DFT results

r²SCAN gives anatase TiO2 (I41/amd) with Cl/(Cl+O) = 1.56% (9.1×10²⁰ cm⁻³) (periodic array of neutral dopants, at the undoped r2SCAN lattice, site symmetry m) (remark: not checked against measurements; another form is close in energy, and other methods may prefer it) a (c − c₀)/c₀ expected on cell optimisation of -0.174 %, an in-plane lattice strain (⊥ c) on relaxing the cell of 0.477 %, a linear lattice strain per unit dopant concentration of 2.84 Å3 and a calculated lattice-strain contribution to the doping-induced band gap change of -0.036 eV.